First-principles data

Task: estimate the the study of adsorption in HSE06 (starting from r²SCAN's structures) result for the (111) surface of cubic Sc2O3 (Ia-3) (slab: large).
Answer: OH adsorption energy (HSE06) 1.30 eV

Task: estimate the the study of adsorption in HSE06 (starting from r²SCAN's structures) result for the (0001) face of rhombohedral NiSnO$_{3}$ (nickel stannate) (R-3, No. 148) (slab: large).
Answer: OH adsorption energy (HSE06) 1.47 eV